{"compound": "TaRhCo4", "space_group": "F-43m", "system": "Mo replacing Ta (Mo_Ta), on 1 of 4 sublattice sites", "method": "optB86b-vdW", "mean density of states in a window of roughly ±0.4 eV centred on E_F [states/eV per atom]": 1.405, "DOS spin polarization near E_F [%]": -52.04, "net spin magnetic moment per cell [μ_B]": 22.18, "maximum local spin moment [μ_B]": 1.362}
{"compound": "PdAu4Ag3(1 0 0) surface", "space_group": "I4/mmm", "system": "10.1 Å slab", "method": "PET-OMat-S (machine-learned potential)", "surface energy σ [J m-2]": 0.93}
{"compound": "MgRh4Al3", "space_group": "P4/mmm", "method": "v2-sregTM", "mean density of states in a window of roughly ±0.4 eV centred on E_F [states/eV per atom]": 0.182}
{"compound": "Fe3Pd5", "space_group": "Cmmm", "system": "neutral Fe monovacancy (V_Fe) (next to 2 Fe and 10 Pd), simulation box of 32 atoms", "method": "SOGGA", "mean density of states in a window of roughly ±0.4 eV centred on E_F [states/eV per atom]": 0.904, "DOS spin polarization near E_F [%]": -56.89, "net spin magnetic moment per cell [μ_B]": 41.11, "maximum local spin moment [μ_B]": 3.165}
{"compound": "Ga3Al5P8", "space_group": "Amm2", "system": "Si substituting for Ga (site 2 of 2), 1 in 6", "method": "r²SCAN+D3(BJ)-ATM+SOC", "remark": "doubtful", "energy of substitution [eV]": 1.52}
{"compound": "RhNi3(1 1 1) surface", "space_group": "Pm-3m", "system": "8.2 Å slab", "method": "LDA", "remark": "doubtful", "mean density of states in a window of roughly ±0.2 eV centred on E_F [states/eV per atom]": 1.911}
{"compound": "Ti2VMo5N4", "space_group": "Pmm2", "system": "neutral interstitial N (N_i), simulation box of 24 atoms", "method": "HSE06", "mean density of states in a window of roughly ±0.4 eV centred on E_F [states/eV per atom]": 0.385}
{"compound": "PbAl2SnO6", "space_group": "Amm2", "method": "r2SCAN", "V/N [Å³/atom]": 11.3}